At the DFT-PBEsol level, the band of the Si-O stretch of O bonded to Ga and Si (mixed with the Ga-O stretch of O bonded to Ga and Si; one mode per cell) at the reacting site before the step Ga-O-H* + HfCl4 → Ga-O-HfCl3* + HCl (earlier: GaMe3 binds at O-H and loses Me as CH4, then H2O replaces the grafted group's Me with OH, releasing CH4 (twice)) on α-cristobalite SiO2(101) with 4.9 single silanols per nm² (1.6 nm² cell) (remark: another conformer than in r2SCAN+rVV10) shows an average bond length for the stretching mode of 1.603 Å.